monoclinic HfO$_2$ (P2$_1$/c), Mg$_\text{Hf}$–N$_\text{O}$ complex, charge 0, spin 1/2, on the O site with 3 Hf at a mean 2.08 Å, about C1 symmetry, nucleus: O with 3 Hf at 2.03 to 2.12 Å, 2.63 Å from the atom with the most spin
functional: r2SCAN on HSE06 geometries
quadrupole coupling eQVzz/h of ¹⁷O: -0.56 MHz
net spin on the atom (in its Voronoi cell): 0.042 electrons